Simulation summary

The (100) surface plane of monoclinic KSTl [P2<sub>1</sub>/m] (22.2-Å-thick slab) was studied in r²SCAN+SOC, where its ionization energy equals 3.46 eV.
A thin (110)-oriented layer of CFLaN<sub>2</sub> (thickness: approx. 13 Å, indexing: ordered cell, substitution: Cl for outermost F) was studied in HSEsol, where its ionization energy equals 6.97 eV.
Within AM05, the (010) surface plane of monoclinic BC<sub>2</sub>CsF<sub>8</sub> [P2<sub>1</sub>/m] (7.5-Å-thick slab) is found to have an ionization energy of 7.03 eV.
Within DFT-LDA, the (010) surface of ScIn3S6 [P21/m] (3.8 Å film) is found to have an ionization energy of 6.43 eV.
The (101) surface plane of tetragonal ScTe<sub>4</sub> [P4/mcc] (9.7-Å-thick slab) was studied in r²SCAN+SOC, where its ionization energy equals 5.17 eV.
A free-standing 2D crystal of vanadium oxytrifluoride was studied in DFT-LDA, where its ionization energy equals 10.09 eV.
Within r²SCAN+D3(BJ), a free-standing 2D crystal of monoclinic S<sub>10</sub>Sn<sub>2</sub>Ti<sub>2</sub>Zr [C2/m] (2-layer-thick film) is found to have an ionization energy of 6.73 eV.
The (010) surface plane of orthorhombic F<sub>5</sub>Rb<sub>2</sub>Ti [Immm] (6.3-Å-thick slab) was studied in r2SCAN meta-GGA, where its ionization energy equals 2.28 eV.